Calculated properties

formula, space group, system, measured, method, remark, result
BGaAl3As5, #44, -, -, DFT (PBEsol), doubtful, mean electronic relative permittivity 11.31; long-wavelength refractive index (mean over directions) 3.363
MoW2N6, #21, at 1 GPa, -, HLE16, doubtful, mean electronic relative permittivity 14.59; long-wavelength refractive index (mean over directions) 3.820
Ba4SbCl5, #71, -, -, DFT (PBEsol), doubtful, mean electronic relative permittivity 4.220; long-wavelength refractive index (mean over directions) 2.054
BaAlInO4, #173, -, -, DFT-LDA, -, mean electronic relative permittivity 3.440; long-wavelength refractive index (mean over directions) 1.855; birefringence (extraordinary less ordinary index) -0.054
Rb2K2Sr3CaSb4, #42, -, -, r2SCAN meta-GGA, -, mean electronic relative permittivity 5.415; long-wavelength refractive index (mean over directions) 2.327
BaWSe4, I41/amd, "+2% biaxial strain in the (001) plane, other dimensions held", -, DFT (PBEsol), doubtful, mean electronic relative permittivity 5.589; long-wavelength refractive index (mean over directions) 2.364
tantalum(V) oxide, #65, +1.6% biaxial strain in the (010) plane, "unstrained Ta2O5 (phase not stated): electronic permittivity = 4.84 (from refractive index squared), refractive index = 2.24 (single crystal, at 514.5 nm)", DFT (PBEsol), -, mean electronic relative permittivity 5.535; long-wavelength refractive index (mean over directions) 2.353
Au2Al2Se3S, P1, -, -, DFT (PBEsol), doubtful, mean electronic relative permittivity 9.922; long-wavelength refractive index (mean over directions) 3.150
LiScPb2O6, #146, -, -, r2SCAN meta-GGA, -, mean electronic relative permittivity 5.575; long-wavelength refractive index (mean over directions) 2.361
SiGeO4, P1, -, -, DFT (PBEsol), -, mean electronic relative permittivity 2.495; long-wavelength refractive index (mean over directions) 1.579
InGa2Al2Sb5, #8, -, -, r2SCAN meta-GGA, doubtful, mean electronic relative permittivity 12.99; long-wavelength refractive index (mean over directions) 3.604
Na2InAlSe4, I-4, -, -, r2SCAN meta-GGA, -, mean electronic relative permittivity 4.598; long-wavelength refractive index (mean over directions) 2.144; birefringence (extraordinary less ordinary index) 0.021
Cs2Rb2I3Br, #8, -, -, DFT (PBEsol), -, mean electronic relative permittivity 2.842; long-wavelength refractive index (mean over directions) 1.686
Cs3RbO4, #5, -, -, DFT (PBEsol), -, mean electronic relative permittivity 3.268; long-wavelength refractive index (mean over directions) 1.808
Rb2CsTcO4, I-4, -, -, DFT-LDA, doubtful, mean electronic relative permittivity 3.497; long-wavelength refractive index (mean over directions) 1.870
RbCsAg2Au2P2, C2, -, -, r²SCAN+D3(BJ)-ATM, doubtful, mean electronic relative permittivity 8.353; long-wavelength refractive index (mean over directions) 2.890